First-principles data

At the transition-state theory on r2SCAN+rVV10 (no better than guessing on published processes) level, the initial uptake of RuO4 with no inhibitor on bare Ru(0001) versus hydroxylated monoclinic HfO2(-111), with 2.3 terminal OH and 2.3 bridging OH per nm² (precursor at 10 Pa) (remark: this method missed its lab check on sticking probabilities; first steps on ideal surfaces, not a film's selectivity; the limits are for a further step that takes 1 s or no time; this approach missed its lab check on selectivity; uptake on Ru(0001) may be too high; uptake on crystalline HfO2 may be too low) shows a lower limit of log10 of the uptake rate on Ru(0001) over that on crystalline HfO2 (150 °C) of 0.0, a lower limit of log10 of the uptake rate on Ru(0001) over that on crystalline HfO2 (250 °C) of 0.0, a lower limit of log10 of the uptake rate on Ru(0001) over that on crystalline HfO2 (350 °C) of 2.1, a upper limit of log10 of the uptake rate on Ru(0001) over that on crystalline HfO2 (150 °C) of 6.2, a upper limit of log10 of the uptake rate on Ru(0001) over that on crystalline HfO2 (250 °C) of 8.4 and a upper limit of log10 of the uptake rate on Ru(0001) over that on crystalline HfO2 (350 °C) of 9.9.